Calculated properties

- ZB gallium(III) arsenide, elements: metals: r2SCAN energy of the cheapest swap of two unlike atoms 2.64 eV
- GaZn2AgO4 (I-42m): HSE06 energy of the cheapest swap of two unlike atoms 0.22 eV